DFT results

As vacancy in the interfacial region of pseudomorphic In0.5Al0.5As on In0.5Ga0.5As(001), In0.5Ga0.5As side of interface 1, d = 3.7 Å, NN = 2 Ga + 2 In / HSE06 (remark: one site in one model; one charge is only metastable; this method missed its lab check) / transition level above valence band of In0.5Ga0.5As (+3/+1) -0.29 eV / transition level below conduction band of In0.5Ga0.5As (+3/+1) 0.81 eV / transition level above valence band of In0.5Al0.5As (+3/+1) -0.07 eV / transition level below conduction band of In0.5Al0.5As (+3/+1) 1.40 eV / transition level above valence band of In0.5Ga0.5As (+2/+1) -0.58 eV / transition level below conduction band of In0.5Ga0.5As (+2/+1) 1.10 eV
In vacancy in the interfacial region of pseudomorphic In0.5Ga0.5As on InP(001), InP side of interface 1, d = 0.8 Å, NN = 2 As + 2 P / HISS (remark: one site in one model; a metastable level in HSE06; the defect moves or rebonds away from this site; the same calculation in HSE06 missed its lab check) / transition level above valence band of In0.5Ga0.5As (+3/+2) 0.41 eV
As dangling-bond defect (two As–Ga back bonds, one As–In) after Cl addition, in the interfacial region of Al2O3 on In0.5Ga0.5As(110), interface 2: lower (110) face of In0.5Ga0.5As abutting Al2O3, 1.0 Å into In0.5Ga0.5As / HISS (remark: one site in one model; one charge is only metastable; a lower structure may be missing; the passivant doesn't stay bonded at the defect; the defect moves or rebonds away from this site; the same calculation in HSE06 missed its lab check) / transition level above valence band of In0.5Ga0.5As (-1/-2) 1.11 eV